Simulation summary

* amorphous multicomponent oxide with In, Ga and Zn cations in a mole ratio of 4:1:1, In atom (bonded to 6 O; 3.33 Å from the defect) at an O vacancy holding one H (charge +1; as H on metal; the missing O was bonded to 1 In and 2 Ga; nearest metals Ga at 1.8 Å, In at 2.3 Å, Ga at 2.7 Å, In at 3.6 Å and In at 3.6 Å): HSE06 on r²SCAN geometries (remark: such values missed their lab check, which had only other elements; a learned potential made the glass; the sign means little, as η is near 1) ¹¹⁵In NQCC (C_Q) -130 MHz
* gaseous CHCl2Br, name: bromodichloromethane: binary-encounter-Bethe (BEB) theory on Hartree-Fock orbitals with an ωB97M-V threshold (remark: not checked against measurements) σ_ion (total, electron impact, 12 eV) 0.195 Å², σ_ion (total, electron impact, 15 eV) 1.64 Å², σ_ion (total, electron impact, 20 eV) 4.43 Å², σ_ion (total, electron impact, 30 eV) 8.28 Å², σ_ion (total, electron impact, 50 eV) 11.4 Å², σ_ion (total, electron impact, 70 eV) 11.9 Å²
* gaseous Zr(OMe)2, name: dimethoxozirconium: B2GP-PLYP-D3(BJ)//ωB97X-D3(BJ) (remark: not checked against measurements; a ground state's spin is unsure; spin-contaminated) vertical first electron affinity 0.31 eV
* Al2O3 on Ga-terminated GaSb(001), Sb atom (bonded to 4 Ga at 2.65 to 2.70 Å; 2.0 Å into the GaSb from the interface) in a stack: HSE06 (remark: one small model of the interface) IAO partial charge on Sb in the ground state 0.18 e
* reaction SiHCl2* → SiHCl* + Cl* on Si-terminated ZrSi2(021) (axes c < a < b): RPBE//rev-vdW-DF2 (remark: not checked against measurements) reaction energy at infinite separation of the adsorbed species -0.53 eV
* ZnInGaO4 in R3m, N_O, ordered model, neutral defect with 1 unpaired electron, O site with 3 Ga and 1 Zn nearest neighbors, defect density 1e20 cm⁻³: r²SCAN + T-matrix and Boltzmann transport (remark: this method missed its lab check; leaves out scattering by the defect's spin or reorientation; the real, disordered material conducts heat much less well) ⟨τph-def⁻¹⟩ at 0.5 THz (IFC perturbation only) 0.0010 ns⁻¹, ⟨τph-def⁻¹⟩ at 1 THz (IFC perturbation only) 0.022 ns⁻¹, ⟨τph-def⁻¹⟩ at 1.5 THz (IFC perturbation only) 0.15 ns⁻¹, ⟨τph-def⁻¹⟩ at 2 THz (IFC perturbation only) 0.72 ns⁻¹, ⟨τph-def⁻¹⟩ at 3 THz (IFC perturbation only) 15 ns⁻¹, ⟨τph-def⁻¹⟩ at 4 THz (IFC perturbation only) 5.3 ns⁻¹
* non-crystalline In-Ga oxide of metal composition In:Ga = 1:2, O atom (neighbours Ga at 1.89 Å (which has 3 O), In at 2.12 Å (5 O), In at 2.31 Å (5 O), In at 2.38 Å (6 O); 3.38 Å from the defect) at an O vacancy (charge +1; the missing O was bonded to 3 Ga; nearest metals Ga at 1.8 Å, Ga at 2.0 Å, Ga at 2.2 Å, In at 3.3 Å and Ga at 3.4 Å): r2SCAN (remark: a learned potential made the glass; this form is never the stable one in HSE06) local s spin magnetization inside the PAW sphere 0.006 electrons, p contribution to the atom's net spin in its projector augmented-wave (PAW) sphere 0.075 electrons
* SiMe3Cl adsorbed on bare Si(100), with buckled dimers (p(2×2)), molecular adsorbate, areal density 0.85 nm⁻²: r²SCAN+rVV10 (remark: at best metastable, as a reacted form is lower in r2SCAN+rVV10) minimum Cl-Si distance between adsorbate Cl and surface Si 2.44 Å, largest change in d(Si–Cl) from the free to the adsorbed molecule 0.084 Å, largest change in d(Si–C) from the free to the adsorbed molecule -0.012 Å
* bare Mo(110), full inhibitor layer of acetone (bound by acetone → C3H5O* + ½ H2), 1.54 nm² cell, 4.6 molecules per nm²: r²SCAN+rVV10 diameter of the largest hole left once the weakest-bound molecule is removed 2.8 Å, projected vdW area of the molecules per unit surface area, overlaps counted once 0.95, D_max of the openings in the layer 1.4 Å, mean molecular height above the surface, measured to the topmost atom 4.2 Å
* gas-phase reaction HfCl4 + Si(OSiH3)3 → HfCl3 + SiCl(OSiH3)3, second reactant: a molecular model of an E′ centre, which is a threefold Si with an unpaired electron; surface modeled: silica: r²SCAN-D4//ωB97X-D3(BJ) (remark: not checked against measurements; strong spin-orbit coupling is left out) enthalpy change of the reaction at 298 K 11.0 kJ mol⁻¹
* periclase (MgO), interstitial F diffusion, path: the lowest for long-range travel, charge -1: r2SCAN (remark: not checked against measurements) Em(ΔV/V0 = -1.5%, hydrostatic strain) 0.869 eV, Em(ΔV/V0 = +1.5%, hydrostatic strain) 0.800 eV, migration energy at -2% biaxial strain in the (001) plane for the most favorable orientation 0.749 eV, migration energy at +2% biaxial strain in the (001) plane for the most favorable orientation 0.461 eV, lowest migration barrier over all orientations with uniaxial stress along [110] giving -1% strain 0.796 eV, lowest migration barrier over all orientations with uniaxial stress along [110] giving +1% strain 0.660 eV
* α-Al2O3 in R-3c, Mg on Al's site next to interstitial H, in its lowest form at each charge: HSE06 (remark: not checked against measurements) lowest eigenvalue of the elastic dipole tensor in charge state 0 (positive for lattice expansion) 6.0 eV, median of the three elastic dipole tensor eigenvalues for the defect with charge 0 (positive when the crystal tends to expand) 11.7 eV, highest principal component of the elastic dipole tensor, P_max (charge state 0, positive for expansion of the host) 12.8 eV